Compound; Space group; Case; Theory; Remark; Result
Tm-substituted polar orthorhombic ZrO₂ with Tm on 18.8% of cation sites and 4.69% of the O sites vacant to compensate it; -; stress-free, one quasi-random Zr26Tm6O61 cell; r2SCAN+rVV10; the polar phase is strongly distorted; "mass density 6.563 g/cm³; effective infrared-active mode frequency 265 cm^-1"
ZrO₂ with the monoclinic P21/c structure, Ca acceptors on 3.12% of the cation sublattice, O-site vacancies (1.56%) providing charge compensation; -; clamped to the polar phase's (001) plane at 0% biaxial strain, in its own lowest orientation, one quasi-random Zr31CaO63 cell; r2SCAN+rVV10; -; "mass density 5.757 g/cm³; effective infrared-active mode frequency 348 cm^-1"
palladium silicide; P6̄2m; randomly distributed substitutional Pd on Si sites, 5.8 per 100 lattice sites, or 17% of the Si sites; GGA-PBEsol; many defects may have changed form on relaxing; "ρ 9.91 g/cm³; volumetric strain with respect to the ideal crystal with an equal number of sites (error bar of at least 0.5 percentage points) 2.4 %"
beryllium- and titanium-codoped wurtzite AlN, with 12.5% and 12.5% of cation sites occupied, respectively; -; stress-free, one quasi-random Al36Be6Ti6N48 cell; r2SCAN+rVV10; -; "mass density 3.348 g/cm³; effective frequency of polar phonons polarized perpendicular to c 633 cm^-1; ω_eff,∥ of the polar phonons (∥ c) 530 cm^-1"
t-Hf₀.₅Zr₀.₅O₂:Mg (P42/nmc) with 3.12% Mg on the cation sublattice and 1.56% charge-compensating V_O on the O sublattice; -; clamped to the polar phase's (111) plane at +1% biaxial strain, in its own lowest orientation, one quasi-random Zr16Hf15MgO63 cell; r2SCAN+rVV10; the tetragonal cell is distorted, and is tetragonal only on average; "mass density 8.025 g/cm³; effective infrared-active mode frequency 234 cm^-1"
P42/nmc-phase Hf₀.₅Zr₀.₅O₂ with 6.25% Al and 6.25% Sc cation substitution, compensated by vacancies on 3.12% of the O sites; -; stress-free, one quasi-random Hf14Zr14Al2Sc2O62 cell; r2SCAN+rVV10; the tetragonal cell is distorted, and is tetragonal only on average; mass density 7.713 g/cm³
monoclinic (P21/c) ZrO2 with La on 3.12% of the cation sites and Ta on 3.12% of the cation sites; -; stress-free, one quasi-random Zr30LaTaO64 cell; r2SCAN+rVV10; -; "mass density 6.012 g/cm³; effective infrared-active mode frequency 341 cm^-1"
titanium mononitride; Fm3̄m; randomly distributed substitutional C on N sites, 5.8 per 100 lattice sites, or 12% of the N sites; GGA-PBEsol; -; "ρ 5.45 g/cm³; volumetric strain with respect to the ideal crystal with an equal number of sites (error bar of at least 0.5 percentage points) 0.7 %"
ZrO₂ with the monoclinic P21/c structure, Gd acceptors on 6.25% of the cation sublattice, O-site vacancies (1.56%) providing charge compensation; -; clamped to the polar phase's (001) plane at +1% biaxial strain, in its own lowest orientation, one quasi-random Zr30Gd2O63 cell; r2SCAN+rVV10; -; "mass density 5.897 g/cm³; effective infrared-active mode frequency 336 cm^-1"
nickel disilicide; Fm3̄m; randomly distributed substitutional Ge on Si sites, 2.9 per 100 lattice sites, or 4% of the Si sites; GGA-PBEsol; -; "ρ 4.99 g/cm³; volumetric strain with respect to the ideal crystal with an equal number of sites (error bar of at least 0.5 percentage points) 0.8 %"
monoclinic HfO₂ (P21/c) alloyed with Ce at 6.25% of the metal sites; -; clamped to the polar phase's (001) plane at +1% biaxial strain, in its own lowest orientation, one quasi-random Hf30Ce2O64 cell; r2SCAN+rVV10; -; "mass density 9.900 g/cm³; effective infrared-active mode frequency 329 cm^-1"
Mo-doped t-Hf₀.₅Zr₀.₅O₂ (P42/nmc) with 12.5% of cation sites substituted and 6.25% of cation sites vacant for charge compensation; -; stress-free, one quasi-random Zr14Hf12Mo4O64 cell; r2SCAN+rVV10; the tetragonal cell is distorted, and is tetragonal only on average; "mass density 7.424 g/cm³; effective infrared-active mode frequency 259 cm^-1"